At the DFT-r2SCAN level, Fe3Nb2Ru (space group No. 194) shows an interband ε2 (0.5 eV) of 145, an interband ε2 (0.75 eV) of 78, an interband ε2 (1 eV) of 63, an interband ε2 (1.25 eV) of 51, an interband ε2 (1.5 eV) of 40 and an interband ε2 (2 eV) of 31.